Computed values

C1 N1 Sn1 Zr3 (No. 164); DFT (r2SCAN); colour CIELAB (L*) 80; colour CIELAB (a*) -1; colour CIELAB (b*) 5; colour CIELAB (C*) 5
CaAg2Ga3 intermetallic (No. 191); DFT (r2SCAN); mean Bader charge (Ca) 1.41 e; mean Bader charge (Ag) -0.48 e; mean Bader charge (Ga) -0.15 e
C8H11N5O3 (P-1); r²SCAN+rVV10; calculated band gap 3.42 eV
Ag4Au5 intermetallic (No. 139); DFT (r2SCAN); formation energy -0.02 eV/atom